Simulation summary

According to DFT-PBE, LaPtSb (No. 194) has a magnetic moment per atom of 0.00 μB per atom.
At the DFT-r2SCAN level, Zr$_{5}$ZnGe$_{3}$ (No. 193) shows a magnetic moment per atom of 0.00 μB per atom.
According to r2SCAN+U, Mn3VF8 (P2) has a magnetic moment per atom of 0.17 μB per atom.
According to DFT-r2SCAN, VCoOsZn (No. 129) has a magnetic moment per atom of 0.00 μB per atom.
According to DFT-r2SCAN, Bi$_{2}$O$_{2}$(SeO$_{3}$) (No. 39) has a magnetic moment per atom of 0.00 μB per atom.
According to r2SCAN+U, La$_{2}$CuFeO$_{6}$ (No. 14) has a magnetic moment per atom of 0.30 μB per atom.
At the DFT-PBE level, FeAl2O4 (Fd-3m) shows a magnetic moment per atom of 0.00 μB per atom.
According to DFT-r2SCAN, ordered Ba$_{0.5}$Ca$_{0.5}$MnO$_{3}$ (No. 159) has a magnetic moment per atom of 0.00 μB per atom.
According to r2SCAN+rVV10, UO$_{2}$(OH)$_{2}$·H$_{2}$O (No. 30) has a magnetic moment per atom of 0.00 μB per atom.
At the DFT-r2SCAN level, InWO4 (P-1) shows a magnetic moment per atom of 0.00 μB per atom.
At the r2SCAN+U+rVV10 level, CaTi2O4 (Cmcm) shows a magnetic moment per atom of 0.00 μB per atom.
According to HSE06+D3, ZnAsO$_{2}$Cl (No. 4) has a magnetic moment per atom of 0.00 μB per atom.
At the r2SCAN+rVV10 level, LiCuCl$_{4}$ (No. 2) shows a magnetic moment per atom of 0.00 μB per atom.
According to DFT-r2SCAN, Cs$_{2}$K$_{3}$Cu$_{7}$P$_{4}$ (No. 156) has a magnetic moment per atom of 0.00 μB per atom.
According to DFT-r2SCAN, Nb$_{2}$WC$_{3}$ (No. 193) has a magnetic moment per atom of 0.00 μB per atom.
According to r2SCAN+rVV10, Cs$_{2}$NaTaTe$_{4}$ (No. 82) has a magnetic moment per atom of 0.00 μB per atom.
At the DFT-r2SCAN level, NbCoPt2 (I4/mmm) (remark: the magnetic order is undecided) shows a magnetic moment per atom of 0.00 μB per atom.
At the DFT-r2SCAN level, Na2ZnF4 (Pbam) shows a magnetic moment per atom of 0.00 μB per atom.
According to r2SCANh, CsBiO$_{2}$ (No. 15) has a magnetic moment per atom of 0.00 μB per atom.
According to DFT-r2SCAN, Tl$_{2}$Pb$_{7}$S$_{10}$ (No. 164) has a magnetic moment per atom of 0.00 μB per atom.
According to DFT-r2SCAN, ZrIrH (No. 63) has a magnetic moment per atom of 0.00 μB per atom.
According to r2SCAN+rVV10, EuYBi (No. 139) has a magnetic moment per atom of 2.70 μB per atom.
According to r2SCAN+rVV10, Ag$_{2}$PbTe$_{2}$ (No. 164) has a magnetic moment per atom of 0.00 μB per atom.
At the DFT-r2SCAN level, YCo$_{2}$Ni$_{3}$P$_{3}$ (No. 63) shows a magnetic moment per atom of 0.17 μB per atom.
According to r2SCAN+rVV10, Rb3OBr (Pm-3m) has a magnetic moment per atom of 0.00 μB per atom.
At the r2SCANh level, CdGa$_{2}$GeN$_{4}$ (No. 82) shows a magnetic moment per atom of 0.00 μB per atom.
At the DFT-r2SCAN level, ordered Cs$_{2}$AuSb$_{0.5}$P$_{0.5}$ (No. 38) shows a magnetic moment per atom of 0.00 μB per atom.
At the r2SCAN+rVV10 level, In$_{2}$GeTe$_{4}$ (No. 166) shows a magnetic moment per atom of 0.00 μB per atom.
According to DFT-r2SCAN, Ca$_{2}$UOs$_{2}$ (No. 127) has a magnetic moment per atom of 0.33 μB per atom.
According to r2SCAN+rVV10, Cs$_{3}$Rb$_{2}$CuSb$_{2}$ (No. 166) has a magnetic moment per atom of 0.00 μB per atom.
According to HSEsol, BaHgO$_{2}$ (No. 162) has a magnetic moment per atom of 0.00 μB per atom.
At the r2SCANh level, Mg$_{2}$HgP$_{2}$ (No. 166) shows a magnetic moment per atom of 0.00 μB per atom.